Simulation summary

We ran PBEsol on the band of the bend of OH bonded to two Al (the 3rd highest in wavenumber of 6 such; one mode per cell) on amorphous Al2O3 with 7.2 OH/nm² (lateral cell size 1.1 nm²) (remark: not checked against measurements; one small patch, and a learned potential made the glass) and found that its infrared intensity (per cell, field normal to the surface) is 11 km/mol. We ran PBEsol on the band of the symmetric N-H stretch of weakly hydrogen-bonded NH2 bonded to Si (the lower in wavenumber of 2 such; 4 modes per cell) on α-cristobalite SiO2(101) surface with 4.9 NH2/nm² (lateral cell size 1.6 nm²) (remark: not checked against measurements; one of several forms of this termination) and found that its infrared intensity (per cell, field normal to the surface) is 13 km/mol. We ran PBEsol on the band of the symmetric B-H stretch of BH3 bonded to Si (one mode per cell) at the reacting site after the step B2H6(g) → BH3* + BH3(g) (at an adatom and the nearest rest atom (bare Si and bare Si)) on clean Si(111)-2×2 with adatoms (lateral cell size 1.5 nm²) (remark: not checked against measurements; the product may have lower forms; rough, from few k-points) and found that its infrared intensity (per cell, summed over both in-plane directions) is 0.8 km/mol. When the band of the S-H stretch of SH bonded to Ge (4 modes per cell) on Ge(100)-(2×1), with one SH and one H on each dimer, and every SH on the same side of the row (1.3 nm² cell) is calculated with rev-vdW-DF2 (remark: not checked against measurements), the infrared intensity (per cell, field normal to the surface) is 0.3 km/mol.